Task: estimate the PBE result for an atomically thin sheet of ordered TaSn2S5Te0.5Se0.5 (remark: doubtful: it includes the strain energy of another functional's geometry).
Answer: energy of mixing from TaSn2S5Se and TaSn2S5Te as such sheets 0.379 meV/atom